First-principles data

Within LAK, InAl2As3 [P3m1] is found to have a CBM effective mass of 0.11 mₑ.

Within PBEsol, tetragonal YGaN2 [P-4m2, tetragonal] (+0.75% biaxial strain parallel to (110)) is found to have a CBM effective mass of 0.22 mₑ.

Within PBE, trigonal ScYGaN3 [P3m1, trigonal] is found to have a CBM effective mass of 0.36 mₑ.

Within PBEsol, trigonal InYNAs [P3m1, trigonal] is found to have a CBM effective mass of 0.14 mₑ.

Within RPBE, trigonal ordered Ga0.5Al0.5N [P3m1, trigonal] (+1.2% biaxial strain parallel to (0001)) is found to have a CBM effective mass of 0.21 mₑ.

zinc-blende BP [F-43m, cubic] (external pressure of 3 GPa) was studied in PBE, where its CBM effective mass equals 0.31 mₑ. As measured, BP (zincblende, F-43m) at ambient pressure has an electron mass of 0.67 m_e (300 K).

BaMg2Sb2 [P-3m1] (at 4.5 GPa) was studied in PBEsol, where its CBM effective mass equals 0.31 mₑ.

MgO (-3.6% biaxial strain parallel to (111)) was studied in LAK, where its CBM effective mass equals 0.39 mₑ.

Within r2SCAN, hexagonal KAs4O6Br [P6/mmm, hexagonal] is found to have a CBM effective mass of 0.39 mₑ.

antifluorite Li2Te was studied in PBEsol+D3, where its CBM effective mass equals 0.35 mₑ.

cubic CsAu [Pm-3m, cubic] (uniaxial strain ε = -3.6% along [001]) was studied in PBE, where its CBM effective mass equals 0.23 mₑ.

ScInSi2O7 [C2] was studied in PBEsol, where its CBM effective mass equals 0.52 mₑ.

rock-salt CaS [Fm-3m] (+1% uniaxial strain along [001]) was studied in WC (remark: doubtful), where its CBM effective mass equals 0.40 mₑ.

orthorhombic GaAlPSb [Pmm2, orthorhombic] was studied in TPSS, where its CBM effective mass equals 0.15 mₑ.

dolomite CaMgC2O6 [R-3] (-3% biaxial strain in the (0001) plane) was studied in PBE (remark: doubtful), where its CBM effective mass equals 2.12 mₑ.

zinc-blende ZnS [F-43m, cubic] (+1.5% biaxial strain parallel to (001)) was studied in PBE, where its CBM effective mass equals 0.18 mₑ. Experimentally, unstrained ZnS (zincblende, F-43m) has an electron mass of 0.34 m_e (average mass at zone centre).

otavite (CdCO3) [R-3c] was studied in PBEsol, where its CBM effective mass equals 0.58 mₑ.

c-BAs (+1.6% biaxial strain parallel to (111)) was studied in GFN1-xTB (tight binding), where its CBM effective mass equals 0.36 mₑ.

Within r2SCAN, hexagonal Li3P [P63/mmc] (+2% biaxial strain in the (11-20) plane) is found to have a CBM effective mass of 0.32 mₑ.

trigonal CaMg2Sb2 [P-3m1, trigonal] was studied in PBEsol+D3(BJ), where its CBM effective mass equals 0.30 mₑ.

Within RPBE, cubic BN [F-43m, cubic] (under biaxial strain of +2% in the (111) plane, other dimensions fixed) is found to have a CBM effective mass of 0.39 mₑ.

Within PBEsol, LiBaBi [P63/mmc] is found to have a CBM effective mass of 0.31 mₑ.

Ruddlesden-Popper Sr2TiO4 (under biaxial strain of -3% in the (001) plane, other dimensions fixed) was studied in PBEsol (remark: doubtful), where its CBM effective mass equals 0.54 mₑ.

trigonal GaBPSb [P3m1, trigonal] was studied in LDA, where its CBM effective mass equals 0.36 mₑ.

fluorite CdF2 [Fm-3m] was studied in GLLB-SC, where its CBM effective mass equals 0.47 mₑ. Measurements on it find an electron mass of 0.4 m_e.

rock-salt SrS [Fm-3m] (+1.5% shear strain between [001] and [110]) was studied in PBEsol (remark: doubtful), where its CBM effective mass equals 0.40 mₑ.

Within r2SCAN, tetragonal InAl2SbAs2 [I-4m2, tetragonal] is found to have a CBM effective mass of 0.11 mₑ.

Within PBE, tetragonal ordered Sc0.75Al0.25N [I4/mmm, tetragonal] (under biaxial strain of +1% in the (001) plane, other dimensions fixed) is found to have a CBM effective mass of 0.24 mₑ.

Within LDA, NaCl-type BaSe is found to have a CBM effective mass of 0.38 mₑ.

tetragonal CdPbS2 [P-4m2, tetragonal] was studied in PBEsol, where its CBM effective mass equals 0.35 mₑ.

Within LDA, chalcopyrite LiGaTe2 [I-42d] is found to have a CBM effective mass of 0.47 mₑ.

Within PW91, InP (-1% biaxial strain parallel to (111)) is found to have a CBM effective mass of 0.04 mₑ. As measured, unstrained InP (F-43m) has an electron mass of 0.077 m_e (at Γ).